Computed values

According to r2SCAN on HSE06 geometries, osmium at the zirconium position in monoclinic zirconium oxide in P21/c (charge +2, spin 1, about C1 symmetry, nucleus: O with 1 Os at 2.01 Å and 3 Zr at 2.21 to 2.35 Å, 2.01 Å from the atom with the most spin) (remark: in a test radical the isotropic part was over 25% off the all-electron value) has an isotropic part of the ¹⁷O hyperfine tensor of -6.29 MHz and an anisotropic ¹⁷O hyperfine coupling constant b (A∥ = a + 2b) of -4.15 MHz. At the r2SCAN on HSE06 geometries level, Sn on Hf's site next to interstitial Cu in monoclinic HfO2 in P21/c (charge +2, spin 1/2, about C1 symmetry, nucleus: O with 1 Cu at 1.90 Å and 3 Hf at 2.13 to 2.20 Å, 1.9 Å from the atom with the most spin) (remark: in a test radical the isotropic part was over 25% off the all-electron value) shows an isotropic part of the ¹⁷O hyperfine tensor of -35.4 MHz and an anisotropic ¹⁷O hyperfine coupling constant b (A∥ = a + 2b) of -18.1 MHz. According to DD-PBE0 on HSE06 geometries, a complex of an oxygen-site vacancy and calcium at the gallium position in β-gallia (charge +2, spin 1/2, on the Ga site with 4 O at a mean 1.84 Å and the O site with 3 Ga at a mean 1.91 Å, about C1 symmetry, nucleus: O with 3 Ga at 1.85 to 1.99 Å, 2.58 Å from the atom with the most spin) has an isotropic part of the ¹⁷O hyperfine tensor of -25.9 MHz, an anisotropic ¹⁷O hyperfine coupling constant b (A∥ = a + 2b) of -19.0 MHz, an e²qQ/h for ¹⁷O of 3.74 MHz and a site spin magnetisation (Voronoi-cell integration) of 0.107 electrons. According to DD-PBE0 on HSE06 geometries, a complex of hafnium at the aluminum position and carbon at the aluminum position in corundum (aluminium oxide) (charge +1, spin 1/2, about C3 symmetry, nucleus: O with 4 Al at 1.84 to 2.00 Å, 3.86 Å from the atom with the most spin, mean of 3 alike) (remark: this charge is never the stable one) has an isotropic part of the ¹⁷O hyperfine tensor of -5.99 MHz, an anisotropic ¹⁷O hyperfine coupling constant b (A∥ = a + 2b) of -0.77 MHz, an e²qQ/h for ¹⁷O of 2.64 MHz and a site spin magnetisation (Voronoi-cell integration) of 0.004 electrons. At the r2SCAN on HSE06 geometries level, copper at the hafnium position in zircon-type hafnium orthosilicate (charge -2, spin 1/2, about C2v symmetry, nucleus: O with 1 Si at 1.61 Å, 1 Cu at 2.11 Å and 1 Hf at 2.17 Å, 2.11 Å from the atom with the most spin, mean of 2 alike) (remark: in a test radical the isotropic part was over 25% off the all-electron value) shows an isotropic part of the ¹⁷O hyperfine tensor of -36.5 MHz and an anisotropic ¹⁷O hyperfine coupling constant b (A∥ = a + 2b) of -6.83 MHz. At the PBEsol on HSE06 geometries level, Na on Mg's site next to a vacancy of Mg in MgO in Fm-3m (charge 0, spin 3/2, about Cs symmetry, nucleus: O with 6 Mg at 2.07 to 2.14 Å, 5.83 Å from the atom with the most spin) shows an isotropic part of the ¹⁷O hyperfine tensor of -0.53 MHz, an anisotropic ¹⁷O hyperfine coupling constant b (A∥ = a + 2b) of -2.33 MHz, an e²qQ/h for ¹⁷O of -0.75 MHz and a site spin magnetisation (Voronoi-cell integration) of 0.045 electrons. At the PBEsol on HSE06 geometries level, Ca on Y's site next to Ge on Y's site in cubic Y2O3 in Ia-3 (charge +2, spin 1, on the Y site with 6 O at a mean 2.28 Å and the Y site with 6 O at a mean 2.28 Å, about C1 symmetry, nucleus: O with 3 Y at 2.25 to 2.35 Å, 4.65 Å from the atom with the most spin) shows an isotropic part of the ¹⁷O hyperfine tensor of -11.0 MHz, an anisotropic ¹⁷O hyperfine coupling constant b (A∥ = a + 2b) of -43.4 MHz, an e²qQ/h for ¹⁷O of -9.97 MHz and a site spin magnetisation (Voronoi-cell integration) of 0.595 electrons. According to DD-PBE0 on HSE06 geometries, Ag on Ti's site in tetragonal SrTiO3 in I4/mcm (charge 0, spin 1/2, about C1 symmetry, nucleus: O with 1 Ag at 1.97 Å, 1 Ti at 2.03 Å and 3 Sr at 2.60 to 2.77 Å, 1.97 Å from the atom with the most spin) (remark: this charge is never the stable one; some of the distortion may be the host's own) has an isotropic part of the ¹⁷O hyperfine tensor of -14.6 MHz, an anisotropic ¹⁷O hyperfine coupling constant b (A∥ = a + 2b) of -7.36 MHz, an e²qQ/h for ¹⁷O of -9.34 MHz and a site spin magnetisation (Voronoi-cell integration) of 0.040 electrons. At the PBEsol on HSE06 geometries level, a complex of fluorine at the oxygen position and aluminum at the germanium position in hexagonal germanium oxide (charge -1, spin 1/2, about C1 symmetry, nucleus: O with 2 Ge at 1.73 to 1.79 Å, 1.79 Å from the atom with the most spin, the lower in isotropic coupling's size of 2 such) (remark: this charge is never the stable one) shows an isotropic part of the ¹⁷O hyperfine tensor of -59.0 MHz, an anisotropic ¹⁷O hyperfine coupling constant b (A∥ = a + 2b) of -13.9 MHz, an e²qQ/h for ¹⁷O of -6.98 MHz and a site spin magnetisation (Voronoi-cell integration) of 0.088 electrons. According to PBEsol on HSE06 geometries, a complex of tantalum at the hafnium position and carbon at the oxygen position in ordered Hf0.5Zr0.5O2 in Pc (polar orthorhombic phase, Hf and Zr in alternate (001) planes, charge 0, spin 1/2, on the O site with 2 Hf and 1 Zr at a mean 2.11 Å, about C1 symmetry, nucleus: O with 2 Hf at 2.05 to 2.15 Å and 1 Zr at 2.14 Å, 2.72 Å from the atom with the most spin) (remark: this charge is never the stable one) has an isotropic part of the ¹⁷O hyperfine tensor of -14.1 MHz, an anisotropic ¹⁷O hyperfine coupling constant b (A∥ = a + 2b) of -6.95 MHz, an e²qQ/h for ¹⁷O of 1.41 MHz and a site spin magnetisation (Voronoi-cell integration) of 0.047 electrons. At the PBEsol on HSE06 geometries level, tellurium at the oxygen position in quartz (silicon dioxide) in P3221 (charge +1, spin 1/2, about C1 symmetry, nucleus: O with 2 Si at 1.59 to 1.63 Å, 3.19 Å from the atom with the most spin) shows an isotropic part of the ¹⁷O hyperfine tensor of -0.48 MHz, an anisotropic ¹⁷O hyperfine coupling constant b (A∥ = a + 2b) of -3.03 MHz, an e²qQ/h for ¹⁷O of -4.93 MHz and a site spin magnetisation (Voronoi-cell integration) of 0.021 electrons.